First-principles data

short-circuited W(110)/Hf0.5Zr0.5O2(001)/W(110) capacitor with a polar Pca2_1 film, 8 cation planes thick, ordered alloy, bcc W strained to fit the film, abrupt single-domain model, polarization counted from cubic fluorite, with 1/2 H added for each outermost cation at its top interface, polarized toward the top interface, at the interface that the polarization points toward
functional: r2SCAN+rVV10
remark: not checked against measurements
areal density of contacts from the film's H to the electrode's W: 5.0 per nm²
shortest length of contacts from the film's H to the electrode's W: 1.77 Å
mean length of contacts from the film's H to the electrode's W: 1.84 Å
areal density of contacts from the film's O to the electrode's W: 8.8 per nm²
shortest length of contacts from the film's O to the electrode's W: 2.03 Å
mean length of contacts from the film's O to the electrode's W: 2.12 Å